DFT results

Compound; Case; Theory; Remark; Initial-state In 1s binding-energy shift (relative to its element's mean in the defect-free film) [eV]; Initial-state In 1s binding-energy shift (relative to the same atom without the defect) [eV]
InGaZnO4 with an amorphous structure; "In atom (bonded to 5 O; 2.72 Å from the defect) at interstitial H (charge -1; as H on metal; nearest metals Zn at 1.6 Å, Zn at 1.8 Å, In at 2.7 Å, In at 2.7 Å and Zn at 3.2 Å)"; r²SCAN; "not checked against measurements; a learned potential made the glass; usually not the lowest form at this charge; includes a lasting rearrangement of the glass; without the cell's charged background, about 0.2 eV higher per unit of positive charge; with the core hole its sign may differ"; 0.24; -0.09